Ga3AuBa (Cmcm) | r²SCAN | Ga–Ga nearest-neighbor distance 2.66 Å | Au–Ga nearest-neighbor distance 2.68 Å | Ba–Ga nearest-neighbor distance 3.41 Å
CoBa2N2 (I4/mmm) | r²SCAN | Co–N nearest-neighbor distance 1.77 Å | Ba–N nearest-neighbor distance 2.79 Å
Mg3IrPd2Ga3 (P-62m) | r²SCAN | Ir–Ga nearest-neighbor distance 2.58 Å | Pd–Ga nearest-neighbor distance 2.64 Å | Mg–Pd nearest-neighbor distance 2.75 Å
Eu2BN2I (R-3m) | r²SCAN | B–N nearest-neighbor distance 1.34 Å | Eu–N nearest-neighbor distance 2.49 Å | Eu–I nearest-neighbor distance 3.42 Å
Pd8Cr2Mg (C2/m) | r²SCAN | Cr–Pd nearest-neighbor distance 2.67 Å | Mg–Pd nearest-neighbor distance 2.72 Å
Ru2Mn21C6 (Fm-3m) | r²SCAN | Mn–C nearest-neighbor distance 2.14 Å | Mn–Mn nearest-neighbor distance 2.51 Å | Mn–Ru nearest-neighbor distance 2.51 Å
Rb2SrMgH6 (Fm-3m) | r²SCAN | Mg–H nearest-neighbor distance 2.01 Å | Sr–H nearest-neighbor distance 2.41 Å | Rb–H nearest-neighbor distance 3.13 Å
PdNiLa2C (P4/mmm) | r²SCAN | Ni–C nearest-neighbor distance 1.81 Å | La–C nearest-neighbor distance 2.66 Å | La–Pd nearest-neighbor distance 3.22 Å